Crystal  Symmetry  System  Method  Remark  Result
ScAl  Pm-3m  In migration by the vacancy mechanism, on Al's site, paired with a vacancy of Al, rich limits set by the pure elements or spontaneous vacancies, ignoring other compounds  optB86b-vdW on r²SCAN geometries  the same calculation in r2SCAN missed its lab check; an upper bound; diffusion in real samples may be far faster  activation energy of diffusion with equilibrium vacancies (Sc-rich) 2.91 eV; activation energy of diffusion with equilibrium vacancies (Al-rich) 3.86 eV
amorphous In-Ga oxide (In:Ga = 2:1)  -  O atom (neighbours Ga at 1.91 Å (which has 5 O), In at 2.04 Å (5 O), In at 2.07 Å (5 O); 3.92 Å from the defect) at an O vacancy (charge +2; the missing O was bonded to 3 In and 1 Ga; nearest metals Ga at 1.8 Å, In at 2.1 Å, In at 2.1 Å, In at 2.6 Å and Ga at 3.8 Å)  r²SCAN with half a core hole  such values missed their lab check; a learned potential made the glass; includes a lasting rearrangement of the glass  shift of the onset of the O K-edge absorption (relative to the same atom without the defect) -0.18 eV; shift of the centroid of the O K-edge absorption (relative to the same atom without the defect) 0.07 eV
reaction Mo(CH2CHCH2)Cp(CO)2* → MoCp(CO)2* + CH2CHCH2* on Mo(321) precovered with 10.8 NH per nm²  -  in-plane cell area 1.67 nm²  optB88-vdW//rev-vdW-DF2  the same calculation in rev-vdW-DF2 missed its lab check on clean surfaces' barriers; only an estimate, as no saddle converged  energy of the transition state relative to the gas-phase reactant 0.39 eV
surface reaction WOCl$_{4}$* + Si* ⟶ WOCl$_{3}$* + SiCl* over Si-terminated tetragonal WSi$_{2}$(112) with 14.5 nm⁻² of preadsorbed Si  -  in-plane cell area 1.24 nm²  RPBE//rev-vdW-DF2  this method puts whole depositions too far uphill; the surface itself rearranges; the layer rearranges into a lower form than its reference; the search may have missed a lower arrangement of the layer  reaction energy (each species adsorbed separately) -1.31 eV
wurtzite aluminum nitride  -  nearest-neighbor Be$_{Al}$–Si$_{Al}$ pair, charge 0, atom: Be with 4 N at 1.79 to 2.01 Å, part of the defect  r²SCAN  -  Bader charge of Be (ground state) 1.70 e
gaseous GeH3(SiMe3)  -  name: (trimethylsilyl)germane  binary-encounter-Bethe (BEB) theory on G0W0 levels//ωB97X-D3(BJ)  not checked against measurements  electron energy at the peak of the ionization cross section 64 eV
luzonite Ga$_{3}$AlAs$_{4}$  -  Zn$_{i}$ defect, atomically ordered alloy  HSE06  a further charge may be stable; a lower state may be missing; the guest may have taken a host atom's site; this method missed its lab check  lowest stable charge 0.00 e
monoclinic HfO$_{2}$($\bar{1}$11) with hydroxyl coverages of 2.3 OH/nm² (terminal) and 2.3 OH/nm² (bridging)  -  reaction O-H* + Ta(NtBu)(NEt2)3 → O-Ta(NtBu)(NEt2)2* + HNEt2 (first ligand exchange), A = 1.31 nm² per surface cell  r²SCAN+rVV10  this method missed its lab check on barriers; the path ends above the lowest product, and the step's own rise may be far lower  overall barrier (largest rise from any state to a later one, desorption included) 1.28 eV